First-principles data

- m-ZrO2, defect pair of Zr-site Sc and O-site N, charge +1, spin 1/2, on the O site with 3 Zr at a mean 2.09 Å, about C1 symmetry, nucleus: O with 1 N at 1.38 Å, 1 Sc at 2.27 Å and 2 Zr at 2.28 Å, 1.38 Å from the atom with the most spin: r2SCAN on HSE06 geometries (remark: in a test radical the isotropic part was over 25% off the all-electron value) a_iso(¹⁷O) -23.3 MHz, ¹⁷O anisotropic hfi parameter (A∥ − a)/2 -21.4 MHz
- monoclinic HfO2 (space group P21/c), Sn on Hf's site next to Ti on Hf's site, charge -1, spin 1/2, about C1 symmetry, nucleus: O with 1 Hf at 2.01 Å, 1 Ti at 2.04 Å and 1 Sn at 2.08 Å, 2.04 Å from the atom with the most spin: PBEsol on HSE06 geometries a_iso(¹⁷O) 4.41 MHz, ¹⁷O anisotropic hfi parameter (A∥ − a)/2 -1.22 MHz, nuclear quadrupole coupling constant of ¹⁷O 1.69 MHz, ∫(ρ↑ − ρ↓) dV over the atom's Voronoi cell 0.010 electrons
- bixbyite In2O3 (space group #206), defect pair of the O self-interstitial and In-site Mo, charge 0, spin 1/2, on the In site with 6 O at a mean 2.19 Å, about C1 symmetry, nucleus: O with 1 Mo at 1.80 Å and 2 In at 2.21 to 2.30 Å, part of the defect, 1.8 Å from the atom with the most spin: r2SCAN on HSE06 geometries (remark: in a test radical the isotropic part was over 25% off the all-electron value) a_iso(¹⁷O) 4.12 MHz, ¹⁷O anisotropic hfi parameter (A∥ − a)/2 4.83 MHz
- HfZrO4 (space group Pc), Al on Hf's site next to Ta on Hf's site, polar orthorhombic phase, Hf and Zr in alternate (001) planes, charge +1, spin 1/2, about C1 symmetry, nucleus: O with 2 Hf at 2.02 to 2.22 Å and 1 Zr at 2.15 Å, 2.68 Å from the atom with the most spin: hybrid DFT (HSE06) a_iso(¹⁷O) -11.3 MHz, ¹⁷O anisotropic hfi parameter (A∥ − a)/2 -9.41 MHz, nuclear quadrupole coupling constant of ¹⁷O 1.78 MHz, η_EFG 0.51, ∫(ρ↑ − ρ↓) dV over the atom's Voronoi cell 0.053 electrons, spin-up minus spin-down s occupation in the atom's PAW sphere 0.002 electrons
- quartz (SiO2) (space group #154), defect pair of Si-site Zr and O-site C, charge +1, spin 1/2, about C1 symmetry, nucleus: O with 1 C at 1.35 Å and 1 Si at 1.65 Å, 1.35 Å from the atom with the most spin: r2SCAN on HSE06 geometries (remark: a lower, rearranged state exists; in a test radical the isotropic part was over 25% off the all-electron value) a_iso(¹⁷O) -27.8 MHz, ¹⁷O anisotropic hfi parameter (A∥ − a)/2 -22.5 MHz
- alpha-Al2O3 (space group #167), defect pair of Al-site Si and Al-site Ga, charge 0, spin 1/2, about C3 symmetry, nucleus: O with 3 Al at 1.81 to 1.91 Å and 1 Ga at 1.96 Å, 1.96 Å from the atom with the most spin, mean of 3 alike: hybrid DFT (HSE06) (remark: this charge is never the stable one) a_iso(¹⁷O) -169 MHz, ¹⁷O anisotropic hfi parameter (A∥ − a)/2 -17.4 MHz, nuclear quadrupole coupling constant of ¹⁷O 1.78 MHz, η_EFG 0.73, ∫(ρ↑ − ρ↓) dV over the atom's Voronoi cell 0.112 electrons, spin-up minus spin-down s occupation in the atom's PAW sphere 0.018 electrons
- MgO, defect pair of interstitial H and Mg-site Ti, charge 0, spin 1/2, about Cs symmetry, nucleus: O with 5 Mg at 2.11 to 2.14 Å and 1 Ti at 2.15 Å, 2.15 Å from the atom with the most spin, mean of 2 alike: r2SCAN on HSE06 geometries (remark: in a test radical the isotropic part was over 25% off the all-electron value) a_iso(¹⁷O) -0.13 MHz, ¹⁷O anisotropic hfi parameter (A∥ − a)/2 -1.64 MHz
- beta-Ga2O3 (space group #12), defect pair of Ga-site Zn and Ga-site In, charge 0, spin 1/2, on the Ga site with 4 O at a mean 1.84 Å and the Ga site with 6 O at a mean 2.00 Å, about Cs symmetry, nucleus: O with 2 Ga at 1.80 to 1.88 Å and 1 Zn at 1.88 Å, 2.98 Å from the atom with the most spin, mean of 2 alike: DD-PBE0 on HSE06 geometries a_iso(¹⁷O) -2.61 MHz, ¹⁷O anisotropic hfi parameter (A∥ − a)/2 -3.43 MHz, nuclear quadrupole coupling constant of ¹⁷O 6.20 MHz, ∫(ρ↑ − ρ↓) dV over the atom's Voronoi cell 0.017 electrons
- hexagonal La2O3, defect pair of a La vacancy defect and O-site N, charge -3, spin 1/2, on the O site with 6 La at a mean 2.73 Å, about C1 symmetry, nucleus: O with 4 La at 2.36 to 2.44 Å, 4.72 Å from the atom with the most spin: PBEsol on HSE06 geometries a_iso(¹⁷O) -8.98 MHz, ¹⁷O anisotropic hfi parameter (A∥ − a)/2 -5.23 MHz, nuclear quadrupole coupling constant of ¹⁷O -0.26 MHz, ∫(ρ↑ − ρ↓) dV over the atom's Voronoi cell 0.034 electrons
- hexagonal GeO2, defect pair of Ge-site P and Ge-site Hf, charge 0, spin 1/2, about C1 symmetry, nucleus: O with 2 Ge at 1.73 to 1.79 Å, 1.79 Å from the atom with the most spin, the lower in isotropic coupling's size of 2 such: PBEsol on HSE06 geometries (remark: this charge is never the stable one) a_iso(¹⁷O) -43.9 MHz, ¹⁷O anisotropic hfi parameter (A∥ − a)/2 -19.3 MHz, nuclear quadrupole coupling constant of ¹⁷O -6.39 MHz, ∫(ρ↑ − ρ↓) dV over the atom's Voronoi cell 0.118 electrons
- ZnO, Zn-site Pd, charge -1, spin 1/2, about Cs symmetry, nucleus: O with 4 Zn at 1.98 to 1.99 Å, 3.09 Å from the atom with the most spin: r2SCAN on HSE06 geometries (remark: in a test radical the isotropic part was over 25% off the all-electron value) a_iso(¹⁷O) -26.0 MHz, ¹⁷O anisotropic hfi parameter (A∥ − a)/2 -3.65 MHz
- tetragonal SrTiO3 (space group I4/mcm), Ir on Ti's site, charge +2, spin 3/2, about C1 symmetry, nucleus: O with 2 Ti at 1.87 to 2.05 Å and 2 Sr at 2.67 to 2.69 Å, 4.28 Å from the atom with the most spin, mean of 2 alike: PBEsol on HSE06 geometries (remark: some of the distortion may be the host's own) a_iso(¹⁷O) -0.40 MHz, ¹⁷O anisotropic hfi parameter (A∥ − a)/2 -0.85 MHz, nuclear quadrupole coupling constant of ¹⁷O -0.56 MHz, ∫(ρ↑ − ρ↓) dV over the atom's Voronoi cell 0.015 electrons
- zircon-type ZrSiO4, defect pair of Zr-site Y and Zr-site Y, charge -1, spin 1/2, about Cs symmetry, nucleus: O with 1 Si at 1.60 Å and 2 Zr at 2.15 to 2.30 Å, 2.65 Å from the atom with the most spin, mean of 2 alike: r2SCAN on HSE06 geometries (remark: in a test radical the isotropic part was over 25% off the all-electron value) a_iso(¹⁷O) -5.38 MHz, ¹⁷O anisotropic hfi parameter (A∥ − a)/2 -9.92 MHz